Calculated properties

NaGeBi (P63mc) by r²SCAN => electronic density of states near the Fermi level (within about 0.2 eV) 0.055 states/eV per atom
V₂PdAu (P4/mmm, no. 123) by r²SCAN+SOC => formation energy from the elements -0.12 eV atom⁻¹
Cd₅HgS₃Te₃ (Cm, no. 8) by HSE06 => mean distance between the mercury site and the 4 closest atoms 2.690 Å
Mo4S2Se5Te (P3m1) by r²SCAN+rVV10 => formation energy from the elements -0.74 eV atom⁻¹
TaSn4S8Se2 (P3m1) by HSE06 => electronic density of states near the Fermi level (within about 0.4 eV) 0.117 states/eV per atom
Ir2NbVO8 (Pmmm) by BLYP => cell volume per atom 11.5 A^3/atom
MgAg2GeSe4 (I-42m) by PBEsol0 => computed VBM–CBM gap 1.69 eV
C16H11ClO (P1), +1% biaxial strain in the (001) plane by r²SCAN+D3(BJ)-ATM => harmonic mean of the directional hole effective masses 2.855 m₀